According to r2SCAN meta-GGA, W replacing Ni at the Σ11 (113)[1-10] STGB in fluorite-structure NiSi2 (solute concentration at the boundary of 1 atom/0.72 nm²) (remark: not checked against measurements) has an impurity segregation energy at the most favourable site with respect to a substitutional lattice site in bulk NiSi2 (negative = exothermic) of -0.73 eV.

According to DFT (PBEsol), Ni substituting for Si at the coincidence interface of Si-terminated NiSi2(111) with N-terminated TiN(111) (one antisite atom per 0.88 nm², matched at 7:12 surface cells, rotated by 10.9°, TiN strained by -2.8% and -2.8%) (remark: not checked against measurements; an idealized interface, with no sites tried inside the TiN) has an impurity segregation energy at the most favourable site with respect to a substitutional lattice site in bulk NiSi2 (negative = exothermic) of 0.56 eV.